Q: What does ωB97M-V/SMD//B3LYP-D4 give for the reaction of H2O with SiH2(OH)(SbH2) in water to give SiH2(OH)2 and SbH3 (un-ionized molecules at 1 M in pure water, without explicit solvation) (remark: checked against only a few measurements)?
A: The Gibbs free energy of reaction at 25 °C is -86.1 kJ/mol and the electronic reaction energy is -68.7 kJ/mol.

Q: What does ωB97M-V/C-PCM//B3LYP-D4 give for the aqueous reaction CH3C(O)OOH + H14Si9 (SMILES [SiH2]1[SiH]2[SiH2][SiH]3[SiH2][SiH]1[SiH2][SiH]3[SiH2]2) → CH3COOH + H14OSi9 (SMILES O[Si]12[SiH2][SiH]3[SiH2][SiH]([SiH2][SiH]1[SiH2]3)[SiH2]2) (undissociated molecules at 1 mol/L in pure water, no explicit solvent) (remark: checked against only a few measurements)?
A: The Gibbs free energy of reaction at 25 °C is -393.4 kJ/mol.

Q: What does PBE0-D3(BJ)/SMD//B3LYP-D4 give for the reaction of Si(NH2)3(OSiH3) with H2O in water to give Si(OH)(NH2)3 and SiH3(OH) (un-ionized molecules at 1 M in pure water, without explicit solvation) (remark: checked against only a few measurements)?
A: The Gibbs free energy of reaction at 25 °C is 7.5 kJ/mol.

Task: estimate the ωB97M-V/SMD//B3LYP-D4 result for the reaction of H3PO4 with GeF(OH)3 in aqueous solution to form HF and P(O)(OH)2(OGe(OH)3) (un-ionized molecules at 1 M in pure water, without explicit solvation) (remark: checked against only a few measurements; the continuum hydrates HF too weakly).
Answer: Gibbs free energy of reaction at 25 °C 28.1 kJ/mol and electronic reaction energy 14.7 kJ/mol

Task: estimate the ωB97M-V/C-PCM//B3LYP-D4 result for the reaction of Si(OH)3(NHBH2) with H2O in water to give BH2(NH2) and Si(OH)4 (un-ionized molecules at 1 M in pure water, without explicit solvation) (remark: checked against only a few measurements).
Answer: Gibbs free energy of reaction at 25 °C -61.4 kJ/mol

Q: What does DLPNO-CCSD(T)/CBS//B3LYP-D4 plus ωB97M-V/SMD solvation give for the aqueous reaction Si(CH3)(OSiH3)3 + H2O → Si(OH)(CH3)(OSiH3)2 + SiH3(OH) (undissociated molecules at 1 mol/L in pure water, no explicit solvent) (remark: checked against only a few measurements)?
A: The Gibbs free energy of reaction at 25 °C is 7.1 kJ/mol.

Q: What does LC-ωPBE-D3(BJ)/SMD//B3LYP-D4 give for the aqueous reaction HF + [BF3(OH)]⁻ → [BF4]⁻ + H2O (un-ionized molecules at 1 M in pure water, without explicit solvation) (remark: ωB97M-V favors borates' fluorination far too much, to judge by measurements; the continuum hydrates HF too weakly)?
A: The Gibbs free energy of reaction at 25 °C is -48.9 kJ/mol.

Task: estimate the PBE0-D3(BJ)/SMD//B3LYP-D4 result for the conversion of H2O + Sn(OH)3(NHSn(OH)3) to Sn(OH)3(NH2) + Sn(OH)4 in water (un-ionized molecules at 1 M in pure water, without explicit solvation) (remark: checked against only a few measurements).
Answer: Gibbs free energy of reaction at 25 °C -17.5 kJ/mol